DFT results

PBE run on TiIrGa in Pnma finished: E_form = -0.7 eV/atom
PBE run on AgGeCl3 in R-3, No. 148 finished: E_form = -0.7 eV/atom
r2SCAN+rVV10 run on Ca2Ga2O2Se3 in P-3m1 finished: E_form = -1.9 eV/atom
r2SCAN run on potassium iodate in R3c, No. 161 finished: E_form = -1.0 eV/atom [measured: KIO3 (P1): formation enthalpy = -121.69 kcal/mol, or -1.0554 eV/atom (298 K)]
r2SCAN run on Pt2La3Si in Cmcm, No. 63 finished: E_form = -1.1 eV/atom
r2SCAN run on ZnCaNI in Pnma, No. 62 finished: E_form = -1.0 eV/atom
r2SCAN+D4 run on AgRh(CO3)2 in R-3 finished: E_form = -1.1 eV/atom
r2SCAN run on Nb2BaO5 in Cmmm, No. 65 finished: E_form = -3.0 eV/atom
r2SCAN+rVV10 run on Ca2Cs3Br7 in I4/mmm, No. 139 finished: E_form = -2.2 eV/atom
rev-vdW-DF2 run on BiSb3O6 in Cm, No. 8 finished: E_form = -1.3 eV/atom
PBEsol run on TlTaB2O6 in R-3, No. 148 finished: E_form = -2.4 eV/atom
PBEsol run on WGa3Be2La3O14 in P321, No. 150 finished: E_form = -2.7 eV/atom
HSE06+D3 run on TlHS in Cmc21, No. 36 finished: E_form = -0.2 eV/atom
r2SCAN run on HgBC4N4 in R-3 finished: E_form = 0.3 eV/atom
r2SCAN+rVV10 run on Rh3Pr2Ge in R-3m, No. 166 finished: E_form = -0.8 eV/atom
PBEsol run on diyttrium carbide in R-3m, No. 166 finished: E_form = -0.3 eV/atom